DFT results

Compound & Symmetry & System & Theory & Result \\
\hline
Cu5Sn3 & #187 & - & PBE & density 8.041 g/cm^3; mean NN distance 2.616 Å; lattice constant a 4.360 Å; c-axis lattice parameter 8.454 Å; average first-shell bond length around the Sn site 2.857 Å \\
Zr3TaAl2C2 & #156 & -1.5% uniaxial strain along [0001] & CHGNet 0.3.0 (machine-learned potential) & cell volume per atom 16 Å³ per atom \\
Rb4PtPdC4 & #164 & - & PBEsol & enthalpy of formation 0.0 eV per atom \\
Cs2LiInCl6 & #123 & +1.6% biaxial strain in the (001) plane & PBEsol & out-of-plane strain ε_⊥ for the (001) orientation -1.385 % \\
Hf3C2 & P63/mmc & at 3 GPa & rVV10 & electronic density of states near the Fermi level (within about 0.2 eV) 0.272 states/eV per atom \\
Cd2Ga2O5 & #164 & at 4 GPa & GW (G0W0@PBE) & computed band-gap energy 1.6 eV \\
MgCdZn2O4 & Pm & -1% uniaxial strain along [001] & LDA & average electron effective mass 0.17 m_e \\
In2YAlN4 & #121 & - & PBE & cell volume per atom 15 Å³ per atom \\